Crystal; Space group; Case; Method; Result
Al3BP3Sb; P3m1; at p = 2 GPa; DFT-LDA; DOS near EF (about ±0.2 eV) 0.152 states/eV per atom
orthorhombic nickel monosilicide; Pnma; +4.5% isotropic strain within the (001) plane; BEEF-vdW; "DOS near EF (about ±0.2 eV) 0.265 states/eV per atom; strain-induced change in total energy 35.93 meV/atom; mean biaxial stress (tension positive) 9.764 GPa"
HfTa3CN3; Pm-3m; constrained to the HfZr3CN3 lattice; r2SCAN+rVV10; DOS near EF (about ±0.2 eV) 0.446 states/eV per atom
Ti2Ge; P4/nmm; -; HSE06 hybrid DFT; DOS near EF (about ±0.2 eV) 0.639 states/eV per atom
Zn3Cd; R-3m; constrained to the Zn3In lattice; r2SCAN meta-GGA; "DOS near EF (about ±0.2 eV) 0.332 states/eV per atom; direction-averaged ωp 10.32 eV; intraband plasma energy for polarisation parallel to the basal plane 10.84 eV; c-axis Drude plasma frequency 9.218 eV; direction-averaged resistivity scaling figure of merit (ρ0λ) 7.146 10⁻¹⁶ Ω m²; product of resistivity and electron mean free path in the ab plane 6.562 10⁻¹⁶ Ω m²"
CoNi2RhAl4; Pmmm; -; DFT (PBEsol); "DOS near EF (about ±0.2 eV) 0.511 states/eV per atom; GH 83.63 GPa; Young's modulus (Voigt–Reuss–Hill average) 218.3 GPa; Poisson's ratio from the Hill-averaged bulk and shear moduli 0.305; longitudinal wave velocity of the polycrystalline aggregate 6.675 km/s; polycrystalline shear wave velocity 3.535 km/s"
CoNiGe2Si2; R-3m; -; HSE06 hybrid DFT; DOS near EF (about ±0.2 eV) 0.149 states/eV per atom
Rh2MnAl; P4/mmm; -; DFT (PBEsol); "DOS near EF (about ±0.2 eV) 0.443 states/eV per atom; ⟨vF⟩ 3.024 10⁵ m/s; spin polarisation of the electronic states near the Fermi level 81.74 %; maximum local spin moment 3.425 μB"
BaSrNi2Ru2Ge4; C222; on the lattice of BaCaNi2Ru2Ge4; r2SCAN meta-GGA; DOS near EF (about ±0.2 eV) 0.368 states/eV per atom
delta′-niobium nitride; P6_3/mmc; uniaxially strained by +0.8% along [0001]; LDA (VWN); "DOS near EF (about ±0.2 eV) 0.211 states/eV per atom; ⟨vF⟩ 4.271 10⁵ m/s"
MoAlSi; P3212; on the lattice of TaAlSi; DFT-LDA; DOS near EF (about ±0.2 eV) 0.592 states/eV per atom
ZnSnBi2; I-42d; -; r2SCAN+SOC; DOS near EF (about ±0.2 eV) 0.114 states/eV per atom
YTiC; P4/nmm; constrained to the YTiO lattice; DFT (PBEsol); DOS near EF (about ±0.2 eV) 0.874 states/eV per atom
InAl2NAs2; Cm; constrained to the InAl2NSb2 lattice; HISS; DOS near EF (about ±0.2 eV) 0.217 states/eV per atom
Ni2Te; Cmcm; (010) plane strained biaxially by +1.5%, remaining dimensions unchanged; r2SCAN+rVV10; "DOS near EF (about ±0.2 eV) 1.084 states/eV per atom; strain-induced change in total energy 3.010 meV/atom; mean biaxial stress (tension positive) 1.619 GPa"
TiIrGe; P-6m2; uniaxially strained by +0.75% along [0001]; rVV10; "DOS near EF (about ±0.2 eV) 0.706 states/eV per atom; ⟨vF⟩ 4.002 10⁵ m/s"